Calculated properties

A (0001) slab of Ni2Al3 (P-3m1, #164) (outer planes as cut: Ni/Al/Al/Ni at depths of 0.0/1.0/2.4/3.5 Å, axes: 4.0 × 4.0 × 4.9 Å) was studied in r2SCAN+rVV10//rev-vdW-DF2 (remark: not checked against measurements), where its work function equals 4.2 eV.
Within RPBE//rev-vdW-DF2, a (10-11) slab of WAl5 (P6322, #182) (outer planes as cut: Al/Al/W/Al at depths of 0.0/0.3/0.6/1.0 Å) (remark: not checked against measurements) is found to have a work function of 4.0 eV.
Within DFT-r2SCAN, cleavage through a sheet of Li on Cu sites in the (111) plane of Cu (Fm-3m) (4.52 Li per nm² or 1 per 4 primitive cells of the plane, neutral cell, cut between atomic planes 2.06 Å apart, with Li on the relaxed surface after cleaving) is found to have a work function (of the face with Li) of 3.9 eV.
A (102) slab of Rh2Si (Pnma, #62) (outer planes as cut: Rh/Rh/Rh/Si at depths of 0.0/0.4/0.9/1.1 Å, axes: 5.5 × 3.9 × 7.4 Å) was studied in r2SCAN+rVV10//rev-vdW-DF2 (remark: not checked against measurements), where its work function equals 4.7 eV.